Crystal; Case; Theory; Remark; Result
a free-standing (011) film of 8 cation layers cut from polar orthorhombic (Pca21) HfO2; polar axis c, at +1.5% biaxial strain, with 1 × (OH⁻ added on the positive face and H⁺ added on the negative face) per 38 Å² cell; r2SCAN on r2SCAN+rVV10 geometries; not checked against measurements; "γ_surf (mean of both faces, relative to the equally strained crystal and free H2O at 0 K) 1.3 J/m2; energy relative to the bulk monoclinic (P21/c) phase without strain and free H2O at 0 K 448.9 meV per cation; ΔE_bulk of the parent crystal at the same strain vs. the strain-free m-phase (P21/c) 73.6 meV per cation; E_ads per charge pair put on the faces of the bare film by taking up H2O (negative if favourable) -2.703 eV"
unsupported 8-cation-layer (110) slab cleaved from ferroelectric o-Hf0.5Zr0.5O2 (Pca21); P_s along c, interleaved Hf and Zr atomic layers, double-sided H2O adsorption, 4 per side per 37 Å² cell; LDA on r2SCAN+rVV10 geometries; the same calculation in r2SCAN+rVV10 missed its lab check; "γ_surf (mean of both faces, relative to the crystal and free H2O at 0 K) -1.2 J/m2; adsorption energy per H2O relative to the bare film (negative if favorable) -1.702 eV"
vacuum-separated ZrO2 (001) slab containing 8 cation layers and constructed from the monoclinic structure (space group P21/c); equilibrium in-plane lattice, per-area values based on the as-cut area, adsorbate-free; HSE06 on r2SCAN+rVV10 geometries; not checked against measurements; "γ_surf (mean of both faces) 1.3 J/m2; relative energy with the bulk monoclinic (P21/c) phase set to zero 275.2 meV per cation; unsigned vacuum potential jump ΔV_vac between opposite faces 0.00 eV"